Calculated properties

| formula | system | theory | remark | net spin on the atom (in its Voronoi cell) [electrons] |
|---|---|---|---|---|
| Si-I | defect pair of a substitutional arsenic impurity and a fluorine interstitial defect (As_Si–F_i), charge +1, spin 1/2, about Cs symmetry, nucleus: Si with 1 F at 1.84 Å, 2 Si at 2.32 Å and 1 As at 2.40 Å, with the most spin | DD-PBE0 on HSE06 geometries | this charge is never the stable one; probably depends on the cell's size | 0.219 |